Computed values

With rev-vdW-DF2, we obtain for the surface step CH₃CHC(O)CHC* + O* → CH₃CC(O)CHC* + OH* on the (0001) face of ruthenium (remark: this method missed its lab check) a transition-state energy relative to the separately adsorbed reactants of 1.80 eV.